BaSrCa2Sb2O (I4mm, #107) by LDA => directional harmonic mean hole mass ⟨1/m_h*⟩⁻¹ 0.196 m₀
Ga7P3As2Sb2 (Cm, #8), neutral gallium monovacancy (next to 4 Sb), 42-site supercell, all Δμ = 0 relative to the elemental phases by optPBE-vdW (remark: doubtful: it includes the strain energy of another functional's geometry) => formation enthalpy 0.00 eV
β-plumbic oxide (001), 5.1 Å thick film by r2SCAN => ionization potential (IP) 6.61 eV
Al2Si2O7 (010) (C2/m, #12), 12.2 Å thick film by LDA => CBM depth below vacuum 3.15 eV
Y8Sb3PTe4 (R-3m), neutral Y vacancy (next to 1 P, 2 Sb and 3 Te), 32-atom cell, from the pure elements by r²SCAN+SOC (remark: doubtful: it includes the strain energy of another functional's geometry) => formation enthalpy 2.03 eV
Cs2IrOCl5 (Cmcm), (001) surface, 4.3 Å film by HSE06 => CBM depth below vacuum 4.51 eV
RbCo2Se2 (I4/mmm, #139) by PBEsol => magnetization M 0.34 μ_B/atom
Ti6RuCu5 (P4mm, #99), neutral titanium monovacancy (site 6 of 6), 48-site supercell, all Δμ = 0 relative to the elemental phases by PBEsol => formation enthalpy 2.49 eV
A15 Ti3Au, hafnium on the titanium site, 1/24 substitution by HISS => mean density of states in a window of roughly ±0.4 eV centred on E_F 0.612 states/eV per atom
Be2ZnTe3 (Cc, #9), neutral beryllium antisite on the zinc site, periodic cell with 36 atoms by B1WC => computed widest band gap in the vicinity of the Fermi level 2.775 eV, computed E_gap (HOMO-LUMO) 2.775 eV
C15 ZrMo2 (Fd-3m, #227) by N12-SX => mean density of states in a window of roughly ±0.4 eV centred on E_F 0.392 states/eV per atom
Pd25Ge9 (P-3, #147) by PET-MAD-S 1.6 (machine-learned potential) => heat of formation -0.46 eV per atom